Computed values

Compound; Case; Functional; Remark; Result
amorphous-phase InGaZnO4; "O atom (bonded to 1 In, 1 Ga and 1 Zn; to 3 In, 1 Ga and 1 Zn without the defect; 3.83 Å from the defect) at an O vacancy with one H 2.3 Å away (charge -1; as H on metal; the missing O was bonded to 3 In and 1 Ga; the metals nearest to the vacant site are In at 1.9 Å, In at 1.9 Å, Ga at 2.1 Å, In at 2.6 Å and Ga at 3.6 Å)"; LAK on r²SCAN geometries; "such values missed their lab check; a learned potential made the glass; it may ionize in a larger cell; metals trap two of the electrons, and in HSE06 such forms are almost never as stable as charge +1"; oxygen-17 quadrupolar coupling C_Q 2.87 MHz
amorphous InGaO_x (In/Ga = 1/2); "O atom (bonded to 1 In and 2 Ga; to 1 In and 3 Ga without the defect; 3.33 Å from the defect) at an O vacancy holding one H (charge -1; as H on metal; the missing O was bonded to 2 In and 1 Ga; nearest metals In at 1.6 Å, Ga at 1.8 Å, In at 2.5 Å, Ga at 3.1 Å and Ga at 3.3 Å)"; DFT-r2SCAN; "such values missed their lab check; a learned potential made the glass; metals trap two of the electrons, and in HSE06 such forms are almost never as stable as charge +1"; "oxygen-17 quadrupolar coupling C_Q 3.39 MHz; η_Q 0.80"
amorphous Ga-Zn oxide (Ga:Zn = 2:1); O atom (bonded to 1 Ga and 3 Zn at 1.87 to 2.22 Å), defect-free, quenched sample 7; LAK on r²SCAN geometries; "such values missed their lab check; a learned potential made the glass; the sign means little, as η is near 1"; oxygen-17 quadrupolar coupling C_Q -2.30 MHz
amorphous-phase In2O3; O atom (bonded to 4 In at 2.18 to 2.20 Å), quenched sample no. 6, free of defects; LAK on r²SCAN geometries; "such values missed their lab check; a learned potential made the glass"; oxygen-17 quadrupolar coupling C_Q 3.18 MHz
amorphous GaZnO_x (Ga/Zn = 1/5); O atom (bonded to 1 Ga and 2 Zn at 1.82 to 1.96 Å) (the lower in coupling of 2 such), quenched sample no. 7, free of defects; LAK on r²SCAN geometries; "such values missed their lab check; a learned potential made the glass"; oxygen-17 quadrupolar coupling C_Q 4.57 MHz
amorphous indium gallium zinc oxide with an atomic ratio of In:Ga:Zn = 10:1:1; "O atom (bonded to 4 In; 2.46 Å from the defect) at an O vacancy holding one H (charge +1; as H on metal; the missing O was bonded to 3 In and 1 Zn; nearest metals In at 2.2 Å, In at 2.3 Å, Zn at 2.7 Å, In at 2.7 Å and Zn at 3.6 Å)"; LAK on r²SCAN geometries; "such values missed their lab check; a learned potential made the glass; the sign means little, as η is near 1"; oxygen-17 quadrupolar coupling C_Q -2.69 MHz
amorphous In-Ga-Zn oxide (In:Ga:Zn = 2:3:1); O atom (bonded to 1 In, 1 Ga and 2 Zn at 1.94 to 2.27 Å), defect-free, quenched sample 6; r²SCAN with semicore states; "such values missed their lab check; a learned potential made the glass; the sign means little, as η is near 1"; oxygen-17 quadrupolar coupling C_Q -1.69 MHz
amorphous InGaO_x (In/Ga = 3/1); "O atom (bonded to 2 In and 1 Ga; 3.36 Å from the defect) at interstitial H (charge -1; as a hydroxyl; nearest metals Ga at 2.3 Å, In at 2.6 Å, In at 2.8 Å, Ga at 3.0 Å and In at 3.3 Å)"; DFT-r2SCAN; "such values missed their lab check; a learned potential made the glass; the structure isn't a minimum in HSE06; it may ionize in a larger cell; metals trap two of the electrons, and in HSE06 such forms are almost never as stable as charge +1; includes a lasting rearrangement of the glass"; "oxygen-17 quadrupolar coupling C_Q 6.40 MHz; η_Q 0.47"
amorphous In-Ga oxide (In:Ga = 1:5); "O atom (bonded to 3 Ga; 2.48 Å from the defect) at an O vacancy holding two H (charge 0; as two H on metals; the missing O was bonded to 1 In and 2 Ga; nearest metals Ga at 1.6 Å, Ga at 2.1 Å, In at 2.4 Å, Ga at 3.2 Å and Ga at 3.6 Å)"; DFT-r2SCAN; "such values missed their lab check; a learned potential made the glass"; "oxygen-17 quadrupolar coupling C_Q 5.53 MHz; η_Q 0.34"
amorphous GaZnO_x (Ga/Zn = 1/2); "O atom (bonded to 1 Ga and 2 Zn; 3.62 Å from the defect) at an O vacancy (charge +2; the missing O was bonded to 1 Ga and 2 Zn; nearest metals Zn at 2.1 Å, Zn at 2.1 Å, Ga at 2.5 Å, Zn at 2.9 Å and Zn at 3.3 Å)"; HSE06 on r²SCAN geometries; "such values missed their lab check; a learned potential made the glass; includes a lasting rearrangement of the glass"; oxygen-17 quadrupolar coupling C_Q 4.82 MHz
amorphous-phase Ga2O3; "O atom (neighbours Ga at 1.85 Å (which has 4 O), Ga at 1.85 Å (4 O), Ga at 1.94 Å (4 O); 2.19 Å from the defect) at an O vacancy holding one H (charge +1; as H on metal; the missing O was bonded to 3 Ga; nearest metals Ga at 1.8 Å, Ga at 2.2 Å, Ga at 2.3 Å, Ga at 3.1 Å and Ga at 3.6 Å)"; HSE06 on r²SCAN geometries; "such values missed their lab check; a learned potential made the glass"; "oxygen-17 quadrupolar coupling C_Q 6.46 MHz; η_Q 0.13"
amorphous indium gallium zinc oxide with an atomic ratio of In:Ga:Zn = 1:4:1; O atom (bonded to 3 Ga and 1 Zn at 1.85 to 2.07 Å), quenched sample no. 7, free of defects; r²SCAN with semicore states; "such values missed their lab check; a learned potential made the glass"; oxygen-17 quadrupolar coupling C_Q -2.32 MHz
amorphous In-Ga-Zn oxide (In:Ga:Zn = 1:1:2); "O atom (bonded to 2 In and 2 Zn; 3.09 Å from the defect) at an O vacancy holding one H (charge -1; as H on metal; the missing O was bonded to 1 In and 3 Zn; nearest metals Zn at 1.7 Å, In at 1.8 Å, Zn at 2.2 Å, Zn at 2.5 Å and Zn at 3.5 Å)"; HSE06 on r²SCAN geometries; "such values missed their lab check; a learned potential made the glass; it may ionize in a larger cell; metals trap two of the electrons, and in HSE06 such forms are almost never as stable as charge +1"; oxygen-17 quadrupolar coupling C_Q -2.93 MHz
amorphous indium gallium zinc oxide with an atomic ratio of In:Ga:Zn = 1:3:6; O atom (bonded to 1 Ga and 2 Zn at 1.82 to 1.93 Å), quenched sample no. 6, free of defects; r²SCAN with semicore states; "such values missed their lab check; a learned potential made the glass"; oxygen-17 quadrupolar coupling C_Q 4.86 MHz
amorphous InGaO_x (In/Ga = 1/1); O atom (bonded to 1 In and 2 Ga at 1.88 to 2.16 Å), quenched sample no. 5, free of defects; r²SCAN with semicore states; "such values missed their lab check; a learned potential made the glass"; oxygen-17 quadrupolar coupling C_Q 5.31 MHz
amorphous indium gallium zinc oxide with an atomic ratio of In:Ga:Zn = 3:2:1; "O atom (bonded to 1 In, 2 Ga and 1 Zn; 2.83 Å from the defect) at an O vacancy holding one H (charge -1; as H on metal; the missing O was bonded to 2 In, 1 Ga and 1 Zn; nearest metals Ga at 2.1 Å, In at 2.1 Å, Zn at 2.5 Å, In at 2.5 Å and In at 3.6 Å)"; HSE06 on r²SCAN geometries; "such values missed their lab check; a learned potential made the glass; metals trap two of the electrons, and in HSE06 such forms are almost never as stable as charge +1; includes a lasting rearrangement of the glass"; oxygen-17 quadrupolar coupling C_Q 3.05 MHz